Calculated properties

Crystal & Space group & Case & Method & Formation energy [eV] \\
\hline
GaAl3O6 & Cm & neutral O vacancy (site 2 of 6), 30-atom cell, from the pure elements & DFT (PBE) & 5.3 \\
CuO & P4₂/mmc, No. 131 & neutral native oxygen interstitial, in the oxygen-rich limit, using a cell of 32 atoms & DFT (PBEsol) & 1.7 \\
LiSbBr4 & R-3m & neutral Br vacancy (next to 3 Li), 24-atom cell, from the pure elements & PBE+D3(BJ) & -2.2 \\
CdS & R3m, No. 160 & neutral vacant sulfur site, -0.75% biaxial (111) strain, 32-atom supercell, Cd-rich conditions & DFT (PBEsol) & 1.4 \\
rock-salt PbSe & Fm-3m & neutral F interstitial, 32-atom cell, Pb-rich & DFT (PBE) & -1.7 \\
Ga₃AsSb₂ & P3m1, No. 156 & neutral interstitial copper atom, vs. pure elements, 24 atoms/cell & DFT (PBE) & 1.5 \\
InGa₅N₆ & P1, No. 1 & neutral vacant gallium site (site 4 of 5), vs. pure elements, 24 atoms/cell & DFT (r2SCAN) & 7.1 \\
In₃As₂Sb & P1, No. 1 & neutral arsenic-on-antimony antisite (site 2 of 2), vs. pure elements, 24 atoms/cell & SevenNet-0+D3(BJ) (machine-learned potential) & -0.3 \\